We ran DFT (PBEsol) on tetragonal Rh2CoNiAl4 (P4/mmm) and found that its formation energy is -0.83 eV per atom.
We ran PBE+U on triclinic Ba2Mn7F18 (P-1) and found that its formation energy is -3.23 eV per atom.
We ran BLYP on trigonal CuScNF (P3m1) and found that its formation energy is -1.60 eV per atom.
When cubic Tl4FeF7 (F-43m) is calculated with PBE+U, the formation energy is -2.17 eV per atom.
When monoclinic ordered InTe0.5Se0.25S0.25 (Cm) is calculated with PBE+D3(BJ), the formation energy is -0.38 eV per atom.
We ran DFT (PBEsol) on ZrTi5N6 (C2/m) and found that its formation energy is -1.92 eV per atom.
When triclinic AgVAs2O7 (P-1) is calculated with PBE+U, the formation energy is -1.68 eV per atom.
We ran PW91 on ZrRu6Ge3Si3 (P-6m2) (remark: doubtful: it includes the strain energy of another functional's geometry) and found that its formation energy is -0.21 eV per atom.
We ran DFT (PBEsol) on orthorhombic LiSb2 (Cmcm) and found that its formation energy is -0.21 eV per atom.
We ran DFT (PBEsol) on Mg2GeSiO6 (R3) (R3 order with 12% unlike pairs) (remark: doubtful: it includes the strain energy of another functional's geometry) and found that its formation energy is -2.40 eV per atom.
We ran PBE+U on CoBi2MnO6 (C2/c) and found that its formation energy is -1.64 eV per atom.
When PbTi2SnO6 (P4/mmm) is calculated with DFT (PBEsol), the formation energy is -2.36 eV per atom.
When tetragonal La3FeAl2O9 (P4/mmm) is calculated with DFT (PBE) (remark: doubtful: it includes the strain energy of another functional's geometry), the formation energy is -2.91 eV per atom.
We ran r2SCAN+rVV10 on trigonal AlBN2 (P3m1) (remark: doubtful: it includes the strain energy of another functional's geometry) and found that its formation energy is -0.79 eV per atom.
When monoclinic ScInO3 (C2/m) is calculated with RPBE (remark: doubtful: it includes the strain energy of another functional's geometry), the formation energy is -2.38 eV per atom.
We ran DFT (PBE) on Al2PAs (R3m) and found that its formation energy is -0.55 eV per atom.